Task: estimate the r2SCAN+rVV10 result for LiGeBO4 [I-4, #82].
Answer: magnetic moment 0.00 Bohr magnetons per atom

Task: estimate the PBE result for YRuRhB2 [Fdd2, #43].
Answer: magnetic moment 0.00 Bohr magnetons per atom

Q: What does r2SCAN+rVV10 give for LuSc2Tc [Fm-3m, #225]?
A: The magnetic moment is 0.00 Bohr magnetons per atom.

Task: estimate the r2SCAN result for KAgTe2 [P4/mbm].
Answer: magnetic moment 0.00 Bohr magnetons per atom